DFT results

compound; system; theory; result
[Hf(C6H5O7)(OH)2(H2O)2]⁻(aq); "capped octahedral, singlet, ligand bound by 1 alcohol O and 2 carboxyl O, protonated at carboxyl O; ligand, in any protonation state: citrate"; ωB97M-V/SMD//B3LYP-D4 with no outer waters; "Wiberg bond order from Hf to the ligand's alcohol O 0.54; lowest Hf–O(carboxyl) Wiberg bond index 0.40; highest WBI among the bonds from Hf to the ligand's carboxyl O atoms 0.50; minimum hafnium–hydroxide Wiberg bond index 0.77; Hf–OH Wiberg bond order (highest value) 0.78; Hf–O(water) Wiberg bond order 0.30"
aqueous [Hf(C4H3O6)(OH)3(H2O)]²⁻; "distorted octahedral, singlet, ligand bound by 1 alcohol O and 1 carboxyl O, protonated at alcohol O; ligand, in any protonation state: L-tartrate"; ωB97M-V/SMD//B3LYP-D4 with no outer waters; "Wiberg bond order from Hf to the ligand's alcohol O 0.68; ligand carboxyl O–Hf Wiberg bond order 0.39; minimum hafnium–hydroxide Wiberg bond index 0.70; Hf–OH Wiberg bond order (highest value) 0.79; Hf–O(water) Wiberg bond order 0.31"